Computed values

Within DFT (PBEsol), AsGa₄In₃P₆ [Cm] is found to have an average electron effective mass of 0.07 m₀. Zn₂Al₃GaTe₈ (zinc aluminum gallium telluride) [C2] was studied in DFT (PBEsol), where its average electron effective mass equals 0.31 m₀. C2H8FN4O4P [Cc] (-1.5% uniaxial strain along [001]) was studied in r2SCAN+rVV10 (remark: doubtful), where its average electron effective mass equals 3.27 m₀. SrPtH4 [Immm] (+2.25% shear strain between [001] and [100]) was studied in DFT-LDA, where its average electron effective mass equals 0.25 m₀. Within r2SCAN meta-GGA, β-CuCNS [R3m] (+1.6% uniaxial strain along [11-20], other dimensions held) (remark: doubtful) is found to have an average electron effective mass of 1.67 m₀. Li₂SnF₆ (lithium tin fluoride) [R3] (lattice parameters set to Li₂PbF₆ values) was studied in HSE06 hybrid DFT, where its average electron effective mass equals 0.81 m₀. 2H-AlCuO₂ [P6₃/mmc] ((101̄0) in-plane biaxial strain of +1%) was studied in SCAN+rVV10, where its average electron effective mass equals 0.69 m₀. Within TM, NaLiV₂S₄ (sodium lithium vanadium sulfide) [P3̄m1] (remark: doubtful) is found to have an average electron effective mass of 0.94 m₀. AsB₂N [P4̄m2] was studied in r2SCAN meta-GGA, where its average electron effective mass equals 0.35 m₀. Xe [P6₃/mmc] (at 1.5 gigapascals) was studied in r2SCAN+D3(BJ)-ATM+SOC, where its average electron effective mass equals 0.34 m₀. Mg₂Cd₅O₇ (magnesium cadmium oxide) [Imm2] was studied in DFT (PBEsol) (remark: doubtful: the gap is so narrow that the bands may be inverted), where its average electron effective mass equals 0.10 m₀. Within TASK, PSbSiZn [Cc] (lattice parameters set to ZnSiPAs values) is found to have an average electron effective mass of 0.34 m₀. Within DFT (PBEsol), Mg₃Se₃Te₄Zn₄ [R3m] is found to have an average electron effective mass of 0.11 m₀. BeMnS₂ (beryllium manganese sulfide) [I4̄2d] (at 3 gigapascals) was studied in WC (remark: doubtful), where its average electron effective mass equals 2.49 m₀. Within DFT (PBEsol), CaFO [C2/m] ((001) in-plane biaxial strain of +1.2%) is found to have an average electron effective mass of 1.28 m₀. Within MS1, C₃₀H₁₈ [P2₁/c] (at 6 gigapascals) is found to have an average electron effective mass of 1.36 m₀.